With DFT (PBEsol), we obtain for Zr3GeO8 in No. 121 (at 4.5 GPa) a hole effective mass m_h* harmonically averaged over directions of 1.842 m0.
Calculations on C2H4N2Se2 in No. 14 with r²SCAN+D3(BJ) (remark: doubtful) yield a hole effective mass m_h* harmonically averaged over directions of 1.280 m0.
Calculations on C6H6Br2As2O in No. 2 with r²SCAN+D3(BJ) (remark: doubtful) yield a hole effective mass m_h* harmonically averaged over directions of 3.372 m0.
With DFT (LDA), we obtain for tin bismuth niobium oxide (Sn2BiNbO6) in No. 146 (+1.5% uniaxial strain along [11-20]) a hole effective mass m_h* harmonically averaged over directions of 0.604 m0.
With DFT (PBEsol), we obtain for Cu2HPSe4 in No. 1 a hole effective mass m_h* harmonically averaged over directions of 0.204 m0.
With DFT (r2SCAN), we obtain for strontium molybdenum sulfide (Sr3MoS6) in No. 14 a hole effective mass m_h* harmonically averaged over directions of 0.404 m0.
Calculations on beta-PbO in No. 57 (+1.6% uniaxial strain along [001], other dimensions held) with GLLB-SC (remark: doubtful) yield a hole effective mass m_h* harmonically averaged over directions of 4.585 m0.
Calculations on potassium zinc cadmium hydride (K6ZnCdH10) in No. 121 (-1% biaxial strain in the (001) plane) with DFT (r2SCAN) yield a hole effective mass m_h* harmonically averaged over directions of 2.178 m0, an energy difference ΔE with respect to the unstrained lattice of 0.455 meV atom⁻¹ and a half-trace of the in-plane stress tensor (compression negative) of -0.305 GPa.
Calculations on hexagonal La2O3 in P-3m1 (+3% shear strain between [1-100] and [0001]) with r²SCAN+SOC (remark: doubtful) yield a hole effective mass m_h* harmonically averaged over directions of 1.626 m0.
Calculations on Na6AsPS8 in No. 6 with r²SCAN+rVV10 (remark: doubtful) yield a hole effective mass m_h* harmonically averaged over directions of 4.583 m0.
With DFT (r2SCAN), we obtain for strontium aluminum oxide (SrAl2O4) in No. 11 (remark: doubtful) a hole effective mass m_h* harmonically averaged over directions of 1.054 m0.
With LAK, we obtain for potassium niobium oxide (KNbO3) in No. 221 (at 8 GPa) (remark: doubtful) a hole effective mass m_h* harmonically averaged over directions of 1.533 m0.
With DFT (PBEsol), we obtain for strontium lithium selenide (SrLi2Se2) in No. 15 a hole effective mass m_h* harmonically averaged over directions of 0.529 m0.
With r²SCAN+D3(BJ), we obtain for C6H4S4 in No. 14 (at 3 GPa) a hole effective mass m_h* harmonically averaged over directions of 1.571 m0.
Calculations on Mg2Pb5S5Se2 in No. 8 with DFT (LDA) yield a hole effective mass m_h* harmonically averaged over directions of 0.241 m0.
Calculations on Ba2GaO3Br in No. 129 (at 9 GPa) with DFT (PBEsol) (remark: doubtful) yield a hole effective mass m_h* harmonically averaged over directions of 2.451 m0.
With DFT (PBEsol), we obtain for NaNbI5Cl in No. 1 a hole effective mass m_h* harmonically averaged over directions of 0.505 m0.
Calculations on LaMoSbO6 in P312 with vdW-DF-cx yield a hole effective mass m_h* harmonically averaged over directions of 1.749 m0.
Calculations on the K-Ba-Hg-Bi compound KBaHgBi in No. 216 with TM yield a hole effective mass m_h* harmonically averaged over directions of 0.392 m0.
With r²SCAN+D3(BJ), we obtain for SnI3Br in Pmn21 (remark: doubtful) a hole effective mass m_h* harmonically averaged over directions of 1.283 m0.
Calculations on magnesium tin oxide (Mg2SnO4) in No. 12 with DFT (LDA) yield a hole effective mass m_h* harmonically averaged over directions of 2.540 m0.
With DFT (r2SCAN), we obtain for the Hf-Zr-Pt-Bi compound HfZr2Pt4Bi4 in No. 40 (remark: doubtful) a hole effective mass m_h* harmonically averaged over directions of 0.371 m0.
Calculations on Na2ScAsSe2S2 in No. 10 with DFT (PBEsol) yield a hole effective mass m_h* harmonically averaged over directions of 0.371 m0.
With DFT (PBEsol), we obtain for MgSnP2O8 in No. 12 (-1% biaxial strain in the (010) plane) (remark: doubtful) a hole effective mass m_h* harmonically averaged over directions of 1.948 m0.
With WC, we obtain for cesium lithium cobalt iodide (Cs2LiCoI6) in No. 164 (remark: doubtful) a hole effective mass m_h* harmonically averaged over directions of 3.607 m0.
With DFT (PBEsol), we obtain for LaScAl2O6 in P-3m1 a hole effective mass m_h* harmonically averaged over directions of 1.657 m0 and a median of the optical transition energies of 8.723 eV.
With DFT (r2SCAN), we obtain for magnesium tin selenide (Mg3SnSe4) in No. 121 a hole effective mass m_h* harmonically averaged over directions of 0.741 m0.
With hybrid DFT (HSE06), we obtain for potassium iron fluoride (KFeF6) in No. 148 (on the lattice of KOsF6) a hole effective mass m_h* harmonically averaged over directions of 3.958 m0 and a maximum atom-resolved spin moment of 2.793 Bohr magnetons.
Calculations on Ca10N4SeS3 in No. 1 with TM (remark: doubtful) yield a hole effective mass m_h* harmonically averaged over directions of 1.740 m0.
With MS1, we obtain for lithium iron fluoride (LiFeF6) in No. 148 a hole effective mass m_h* harmonically averaged over directions of 8.387 m0 and a maximum atom-resolved spin moment of 2.386 Bohr magnetons.
Calculations on C20H17ClN2O4 in No. 1 (at 4.5 GPa) with DFT (LDA) yield a hole effective mass m_h* harmonically averaged over directions of 2.270 m0.
With SCC-DFTB+LJ (tight binding), we obtain for C20H14N4 in No. 2 (at 3 GPa) (remark: doubtful) a hole effective mass m_h* harmonically averaged over directions of 5.043 m0.